Calculated properties

4H-SiC in P63mc, Co on C's site, 4H polytype, quasi-cubic (k) C site, charge -1, Co relaxed off the site, like an interstitial beside a vacancy by DFT (r2SCAN) => distance from Co to Si (the 4th to 5th nearest Si among the neighbors of Co and of its starting site) 2.41 Å, stretching force constant between Co and Si (the 4th to 5th nearest Si among the neighbors of Co and of its starting site) 2.4 eV/Å², distance from Co to Si (the 6th nearest Si among the neighbors of Co and of its starting site) 2.44 Å, stretching force constant between Co and Si (the 6th nearest Si among the neighbors of Co and of its starting site) 1.8 eV/Å², distance from Co to Si (the 7th nearest Si among the neighbors of Co and of its starting site) 3.49 Å, stretching force constant between Co and Si (the 7th nearest Si among the neighbors of Co and of its starting site) 0.0 eV/Å²